Within SOGGA, ordered MnRhCoAl₀.₅Ga₀.₅ (P4̄m2) (superlattice with 1/1 periodicity) is found to have a magnetic moment per atom of 1.01 μB/atom.
L12 Ni3Mn (Pm-3m) was studied in HISS, where its magnetic moment per atom equals 1.45 μB/atom. When it is measured, the saturation moment per atom is 1.02 μB (atomically ordered).
Within r²SCAN, CoNiSi2 (Pmm2) (1 + 1 superlattice) is found to have a magnetic moment per atom of 0.11 μB/atom.
CoAgPtNiAl₄ (Pmmm) (superlattice with 1/1 periodicity) was studied in r²SCAN, where its magnetic moment per atom equals 0.15 μB/atom.
Rh₂CoPt₃ intermetallic (Cmmm) was studied in PBEsol, where its magnetic moment per atom equals 0.58 μB/atom.
Within r2SCAN+rVV10, the rhenium tungsten telluride ReWTe₄ (P3̄m1) (superlattice with 2/2 periodicity) is found to have a magnetic moment per atom of 0.16 μB/atom.
Within TASK, Ir₃PtCo₂ intermetallic (P3m1) is found to have a magnetic moment per atom of 0.75 μB/atom.
Within r2SCAN+rVV10, ordered Mo₀.₅W₀.₅Co₄Pt (P4̄m2) (superlattice with 1/1 periodicity) (remark: doubtful) is found to have a magnetic moment per atom of 1.01 μB/atom.
Within HSE06, the cobalt nitride Co₈N (Fm3̄m) is found to have a magnetic moment per atom of 1.54 μB/atom.
Within r²SCAN, LaFe2Sn2 (I4/mmm) is found to have a magnetic moment per atom of 1.13 μB/atom.
Within vdW-DF2, MnPd₄Ni₃ intermetallic (I4/mmm) is found to have a magnetic moment per atom of 0.84 μB/atom.
V4W2MnFe (Pmm2) was studied in r²SCAN (remark: doubtful: the cells may be in different spin or electronic states, so their differences needn't come from the stated change), where its magnetic moment per atom equals 0.10 μB/atom.